Calculated properties

compound, space group, method, result
Ti6CP2, "P-62m, No. 189", r2SCAN meta-GGA, mean Bader charge (Ti) 1.04 e; mean Bader charge (C) -2.09 e; mean Bader charge (P) -2.08 e
Mg2Zn2Ga7, "C2/m, No. 12", r2SCAN meta-GGA, mean Bader charge (Mg) 1.53 e; mean Bader charge (Zn) -0.72 e; mean Bader charge (Ga) -0.23 e
TaMoCo6, "P-6m2, No. 187", r2SCAN meta-GGA, mean Bader charge (Ta) 1.24 e; mean Bader charge (Mo) 0.65 e; mean Bader charge (Co) -0.32 e
BaSr12, "I4/m, No. 87", r2SCAN meta-GGA, mean Bader charge (Ba) 0.44 e; mean Bader charge (Sr) -0.04 e
Zr2CuSi4, "Cmcm, No. 63", r2SCAN meta-GGA, mean Bader charge (Zr) 1.46 e; mean Bader charge (Cu) -0.28 e; mean Bader charge (Si) -0.66 e
K2NaHTe, "P4/mmm, No. 123", r2SCAN+rVV10, mean Bader charge (K) 0.75 e; mean Bader charge (Na) 0.84 e; mean Bader charge (H) -0.78 e; mean Bader charge (Te) -1.56 e
Mg2TiNbN4, "P2/m, No. 10", r2SCAN meta-GGA, mean Bader charge (Mg) 1.72 e; mean Bader charge (Ti) 1.99 e; mean Bader charge (Nb) 2.25 e; mean Bader charge (N) -1.92 e
MgPtAsO6, P-31c, r2SCAN meta-GGA, mean Bader charge (Mg) 1.78 e; mean Bader charge (Pt) 1.80 e; mean Bader charge (As) 2.85 e; mean Bader charge (O) -1.07 e
AcBiV2O8, "I-4m2, No. 119", r2SCAN meta-GGA, mean Bader charge (Bi) 2.14 e; mean Bader charge (Ac) 2.38 e; mean Bader charge (V) 2.26 e; mean Bader charge (O) -1.13 e
Ba2PdCu3Sb4, "P-4m2, No. 115", r2SCAN meta-GGA, mean Bader charge (Ba) 1.28 e; mean Bader charge (Pd) -0.55 e; mean Bader charge (Cu) -0.10 e; mean Bader charge (Sb) -0.42 e
SrAu4Bi, "F-43m, No. 216", r2SCAN meta-GGA, mean Bader charge (Sr) 1.44 e; mean Bader charge (Au) -0.39 e; mean Bader charge (Bi) 0.10 e
SrCa2SnTe4, P2/m, r2SCAN+rVV10, mean Bader charge (Sr) 1.47 e; mean Bader charge (Ca) 1.47 e; mean Bader charge (Sn) 0.79 e; mean Bader charge (Te) -1.30 e
corundum-type In2O3, R-3c, r2SCAN meta-GGA, mean Bader charge (In) 1.95 e; mean Bader charge (O) -1.30 e
Rb2KScBr6, "P2_1/c, No. 14", r2SCAN+rVV10, mean Bader charge (Rb) 0.86 e; mean Bader charge (K) 0.83 e; mean Bader charge (Sc) 1.94 e; mean Bader charge (Br) -0.75 e
SnP4O12, "C2/c, No. 15", r2SCAN meta-GGA, mean Bader charge (Sn) 2.83 e; mean Bader charge (P) 3.89 e; mean Bader charge (O) -1.53 e
Ag2SnSbSe4, "I4/mmm, No. 139", r2SCAN+rVV10, mean Bader charge (Ag) 0.40 e; mean Bader charge (Sn) 1.03 e; mean Bader charge (Sb) 0.92 e; mean Bader charge (Se) -0.69 e